compound; space group; case; theory; result; expt.
half-Heusler LiMgN; -; -; LAK; ΔHf -0.8 eV atom⁻¹; -
SeZn; P6₃mc; constrained to the ZnS lattice; HSE06@PBE; calculated min. direct gap 2.925 eV; unstrained SeZn (zincblende, F-43m): band gap = 2.82 eV (direct)